PBEsol gives a sheet of Ba2SnGeS4 (remark: doubtful) an electron affinity (EA) of 2.28 eV. LAK gives a free-standing 2D crystal of PbPS3 (under an in-plane biaxial strain of +2%) an electron affinity (EA) of 4.11 eV. MS2 predicts that a free-standing 2D crystal of GST124 (GeSb2Te4) (remark: doubtful) has an electron affinity (EA) of 4.67 eV. HSEsol predicts that a free-standing 2D crystal of ScSnSbTe4 (remark: doubtful) has an electron affinity (EA) of 3.90 eV. r2SCAN+rVV10 predicts that a free-standing 2D crystal of zirconium nitride bromide (ZrNBr) (under an in-plane biaxial strain of -2%) has an electron affinity (EA) of 4.04 eV. PBE predicts that a sheet of CdZn3O4 (remark: doubtful) has an electron affinity (EA) of 4.24 eV. HSE03 gives a sheet of Hf3ZrSe8 (+1.5% uniaxial strain along a shortest lattice vector) an electron affinity (EA) of 4.93 eV. HSE06@PBE predicts that a free-standing 2D crystal of MoSTe (remark: doubtful) has an electron affinity (EA) of 2.97 eV. PBE gives a free-standing 2D crystal of InGe2SbS5 (remark: doubtful) an electron affinity (EA) of 4.67 eV. LAK predicts that a free-standing 2D crystal of Ga8Te2Se5S (remark: doubtful) has an electron affinity (EA) of 3.51 eV. PBE predicts that a free-standing 2D crystal of antimony telluride (Sb2Te3) (under an in-plane biaxial strain of -3%) has an electron affinity (EA) of 3.94 eV. revTPSS gives a free-standing 2D crystal of chromium(III) chloride (CrCl3) an electron affinity (EA) of 4.82 eV. PBEsol gives a sheet of In2PBr (+2.4% biaxial strain in its plane) an electron affinity (EA) of 5.49 eV. HSE06 gives a free-standing 2D crystal of MoSeTe (remark: doubtful) an electron affinity (EA) of 4.23 eV. vdW-DF2 gives a free-standing 2D crystal of GeBi2Te4 an electron affinity (EA) of 4.67 eV. PBEsol predicts that a free-standing 2D crystal of tin telluride (SnTe) (remark: doubtful: the k-points may have missed a band edge, or a crossing of bands) has an electron affinity (EA) of 3.40 eV.